DFT results

NaO4I (C2/c), Mg substituting for Na, 1 in 4
functional: PET-OMAD-S (machine-learned potential)
substitution energy: -1.70 eV

rutile-type IrO$_2$, substitutional vanadium on the iridium site, sublattice concentration 1/8
functional: LDA
remark: doubtful: it includes the strain energy of another functional's geometry
substitution energy: -4.71 eV